Computed values

## monoclinic hafnium oxide, S-on-O substitution paired with N in an interstitial position
PBE0 results
remark: S_O–N_i(+5) can rearrange into a lower defect; S_O–N_i(+5) may not be converged; S_O–N_i can rearrange into a lower defect; a level of S_O–N_i may be missing
metastable charge-state transition level (+5/+4) referenced to the VBM: 1.55 eV